{"formula": "Pb2NaCuS2F2", "sg": "P-4m2", "xc": "SevenNet-0 (machine-learned potential)", "volume [Å³ per atom]": 19}
{"formula": "Y-Zn-Sn compound YZn2Sn2", "sg": "P4/nmm", "xc": "PBEsol", "formation energy [eV per atom]": -0.2}
{"formula": "SrTa2Sb2O11", "sg": "Cm", "xc": "HSE06", "computed smallest direct gap [eV]": 3.767}
{"formula": "BaZnSi", "sg": "P63/mmc", "xc": "r2SCAN", "formation energy [eV per atom]": -0.5}
{"formula": "W-Mo-Ir-Cu compound WMoIrCu", "sg": "Pmm2", "case": "20 GPa", "xc": "r2SCAN", "longest distance from Ir to its first shell of neighbours [Å]": 2.779, "change in volume [%]": -5.855}
{"formula": "ZrTi6C2N5", "sg": "Cm", "xc": "GFN1-xTB (tight binding)", "remark": "without LO-TO splitting", "highest zone-center phonon frequency [cm⁻¹]": 594}
{"formula": "yttrium scandium gallium carbide YSc2GaC", "sg": "P4/mmm", "xc": "r2SCAN-L", "density of states within about 0.2 eV of the Fermi level [states/eV per atom]": 0.179}
{"formula": "Pt4S3Se3Te2", "sg": "Cm", "xc": "rev-vdW-DF2", "computed band gap [eV]": 0.0}
{"formula": "yttrium sulfide YS2", "sg": "C2/m", "case": "lattice fixed to that of LuS2", "xc": "revM11", "computed smallest direct gap [eV]": 7.948}
{"formula": "ScPS2Se2", "sg": "P1", "xc": "r2SCAN", "hole mass (harmonic mean over directions) [m_e]": 1.217, "shear modulus (Hill average) [GPa]": 15.75, "Young's modulus (Hill average) [GPa]": 39.78, "Poisson's ratio (Hill average)": 0.263, "longitudinal speed of sound in a polycrystal [km/s]": 3.869}
{"formula": "Co2Pt2Ni3Al7", "sg": "P4/mmm", "case": "+2% biaxial strain in the (001) plane", "xc": "r2SCAN", "computed band gap [eV]": 0.0}
{"formula": "Sn3PtS7Te", "sg": "R3m", "case": "+3% uniaxial deformation along [0001]", "xc": "MACE-MPA-0 (machine-learned potential)", "energy relative to the unstrained cell [meV/atom]": 5.464, "uniaxial stress, positive in tension [GPa]": 2.367}
{"formula": "Ta-Ni compound Ta7Ni", "sg": "Im-3m", "case": "+2.25% (110) biaxial strain", "xc": "r2SCAN", "density [g/cm³]": 15.82, "mean distance to the nearest neighbour [Å]": 2.783, "shortest distance from Ta to its first shell of neighbours [Å]": 2.783, "longest distance from Ta to its first shell of neighbours [Å]": 2.873, "strain normal to the (110) plane [%]": -2.641}
{"formula": "Mg2Ge2P3As", "sg": "Pm", "xc": "mBEEF", "remark": "doubtful: it includes the strain energy of another functional's geometry", "formation energy [eV per atom]": -0.3}
{"formula": "yttrium indium sulfide YInS3", "sg": "Cmc2_1", "xc": "r2SCAN+D3(BJ)", "volume [Å³ per atom]": 26}
{"formula": "ThCuSbO", "sg": "P4/nmm", "xc": "LAK", "remark": "doubtful: it includes the strain energy of another functional's geometry", "formation energy [eV per atom]": -1.9}
{"formula": "Y2SeO6", "sg": "I-42m", "case": "-3% equibiaxial strain in (110), other strain components zero", "xc": "PET-MAD-S 1.6 (machine-learned potential)", "energy relative to the unstrained cell [meV/atom]": 25.47, "mean in-plane stress, positive in tension [GPa]": -10.85}
{"formula": "Fe-Cd-Al-Ga compound FeCd2Al3Ga3", "sg": "P-62m", "xc": "MACE-MPA-0 (machine-learned potential)", "formation energy [eV per atom]": 0.0}
{"formula": "cadmium mercury zinc telluride CdHg2ZnTe4", "sg": "R3m", "xc": "PBE0", "computed smallest direct gap [eV]": 1.290}
{"formula": "ordered Ga0.5Al0.5As", "sg": "Pmm2", "xc": "PBEsol", "formation energy [eV per atom]": -0.4}
{"formula": "rubidium thallium scandium sulfide RbTlSc2S4", "sg": "P-6m2", "xc": "TM", "formation energy [eV per atom]": -1.7}
{"formula": "HfZrTiNi4As3P", "sg": "Pm", "case": "-1% biaxial strain in the (001) plane", "xc": "MACE-MPA-0 (machine-learned potential)", "volume [Å³ per atom]": 15}
{"formula": "niobium germanide Nb2Ge", "sg": "I4/mmm", "xc": "PBEsol", "formation energy [eV per atom]": -0.3}
{"formula": "Cr4Al3", "sg": "I4/mmm", "xc": "LDA", "remark": "doubtful", "net magnetic moment [μB per atom]": 0.1}
{"formula": "Hg3BeS4", "sg": "Amm2", "xc": "PET-OMAD-S (machine-learned potential)", "formation energy [eV per atom]": -0.3}
{"formula": "zirconium chromium selenide Zr3CrSe6", "sg": "R-3", "xc": "r2SCAN", "volume [Å³ per atom]": 23}
{"formula": "Pd-In compound Pd3In", "sg": "Pm-3m", "case": "+3.6% (110) biaxial strain", "xc": "r2SCAN", "density [g/cm³]": 10.79, "mean distance to the nearest neighbour [Å]": 2.743, "shortest distance from Pd to its first shell of neighbours [Å]": 2.743, "longest distance from Pd to its first shell of neighbours [Å]": 2.934, "strain normal to the (110) plane [%]": -3.178}
{"formula": "scandium indium aluminum nitride ScIn3AlN5", "sg": "Imm2", "case": "+1% (001) biaxial strain", "xc": "PBEsol", "computed smallest direct gap [eV]": 0.615}
{"formula": "Ir5Ni2Si2Ge2", "sg": "P3m1", "xc": "MACE-MPA-0 (machine-learned potential)", "remark": "without LO-TO splitting", "highest zone-center phonon frequency [cm⁻¹]": 355}
{"formula": "AlB2-type PuB2", "sg": "P6/mmm", "xc": "PBEsol", "remark": "not the ground state", "density of states within about 0.2 eV of the Fermi level [states/eV per atom]": 1.751, "mean Fermi velocity [10⁵ m/s]": 1.385, "spin polarisation near the Fermi level [%]": 70.67, "largest spin moment on one atom [μB]": 3.631}
{"formula": "strontium chromium oxide Sr2Cr3O5", "sg": "Cmmm", "xc": "LDA", "remark": "doubtful: it includes the strain energy of another functional's geometry", "formation energy [eV per atom]": -2.2}
{"formula": "Fe3GaCd2", "sg": "P4/mmm", "case": "on the lattice of Fe3GaAl2", "xc": "r2SCAN", "remark": "doubtful: it relaxed to a cell whose proportions differ from the given one's by over 8%", "net magnetic moment [μB per atom]": 1.1}